{"compound": "hexagonal AlNbTiC", "space_group": "#186", "method": "r2SCAN", "resistivity from phonons at 300 K (in the basal plane) [μΩ cm]": 18.07, "resistivity from phonons at 300 K (along c) [μΩ cm]": 20.25, "electron-phonon coupling constant λ": 0.223, "electrons' mean free path at 300 K [nm]": 11.12, "experiment": "AlNbTiC (P63/mmc): resistivity 78 μΩ cm (300 K)"}
{"compound": "Hf2Mn3Ga", "space_group": "R-3m", "method": "HISS", "bulk modulus [GPa]": 161}
{"compound": "orthorhombic Si4C3Ge", "space_group": "#25", "system": "+2% biaxial strain parallel to (001)", "method": "HSE06", "remark": "without LO-TO splitting", "highest zone-center phonon frequency [cm⁻¹]": 780}
{"compound": "tetragonal YSm2Mg", "space_group": "#99", "method": "PBEsol", "bulk modulus [GPa]": 27}
{"compound": "tetragonal CuNi2W", "space_group": "#123", "method": "MACE-MPA-0 (machine-learned potential)", "shear modulus (Hill average) [GPa]": 73.26, "Young's modulus (Hill average) [GPa]": 194.4, "elastic constant C11 [GPa]": 314.9, "elastic constant C12 [GPa]": 131.6, "elastic constant C13 [GPa]": 156.9, "elastic constant C33 [GPa]": 199.3}
{"compound": "tetragonal Ga5PtZr", "space_group": "#123", "method": "r2SCAN", "formation energy [eV per atom]": -0.5}
{"compound": "RbZnAs", "space_group": "P-6m2", "method": "MACE-MPA-0 (machine-learned potential)", "lowest optical phonon at the zone centre (negative if imaginary) [cm⁻¹]": 61.03}
{"compound": "tetragonal PbZnCu2Se4", "space_group": "#82", "method": "r2SCAN", "lowest optical phonon at the zone centre (negative if imaginary) [cm⁻¹]": 58.23}